Calculated properties

The Sn-O pair (Sn_Ga–O_i) in monoclinic InGaZnO4 (P2/m) (Ga and Zn ordered in rows, charge 0, spin 1/2, about C1 symmetry, nucleus: In with 6 O at 2.14 to 2.22 Å, 4.04 Å from the atom with the most spin) was studied in DFT-HSE06 (remark: this charge is never the stable one), where its e²Qq/h of ¹¹⁵In equals 161 MHz, its asymmetry parameter of the electric-field-gradient (EFG) tensor equals 0.47, its Voronoi spin population of the atom equals 0.001 electrons, its site-projected net spin of s character (PAW sphere) equals -0.001 electrons, its net p-electron spin within the atom's projector augmented-wave sphere equals 0.001 electrons and its integrated d spin density inside the atomic PAW sphere equals 0.001 electrons.

In-site Mn (Mn_In) in bixbyite In2O3 (charge 0, spin 2, on the In site with 6 O at a mean 2.19 Å, about C2 symmetry, nucleus: In with 6 O at 2.13 to 2.28 Å, 3.77 Å from the atom with the most spin, mean of 2 alike) was studied in PBEsol on HSE06 geometries, where its e²Qq/h of ¹¹⁵In equals 173 MHz and its Voronoi spin population of the atom equals 0.005 electrons.